Simulation summary

* C-site vacancy in the interface region of SiO<sub>2</sub> on a 4H-SiC(1-100) substrate, 0.2 Å into 4H-SiC from interface 1, site bonded to 1 O + 3 Si: HISS (remark: one site in one model; one charge is only metastable; the defect moves or rebonds away from this site; its rebonding leaves an atom further out short of a bond; the same calculation in HSE06 missed its lab check) thermodynamic transition level ε(+2/+1) relative to the 4H-SiC valence band maximum -0.18 eV, thermodynamic transition level ε(0/-1) relative to the 4H-SiC valence band maximum 4.28 eV